amorphous LaAlO3 network, reaction La-O + HCl → La-Cl + H-O of one molecule with one La-O bond, one 2.6 Å bond taken as a low-product site, its attacked La bound to 7 O and its leaving O bound to 4 La at 97°, 113° and 126° to the bond by r2SCAN+rVV10 (remark: this method missed its lab check on reaction energies; a learned potential made the glass; other bonds change too; the search is unsure in glasses with a metal; the molecule falls apart with no barrier) => product-state energy with the free molecule plus empty glass as the zero of energy (negative = more stable) -1.58 eV
wurtzite aluminum nitride in No. 186, nearest-neighbor H_i–Zr_Al pair, charge +1, spin 1/2, about Cs symmetry, nucleus: H with 2 Al at 2.01 Å, 4 N at 2.04 to 2.29 Å and 1 Zr at 2.09 Å, part of the defect and with the most spin by PBEsol on HSE06 geometries (remark: this charge is never the stable one) => A_iso(¹H) 870 MHz, ¹H anisotropic hyperfine constant b (A∥ = a + 2b) 3.24 MHz, integrated spin magnetization in the atom's Voronoi volume 0.443 electrons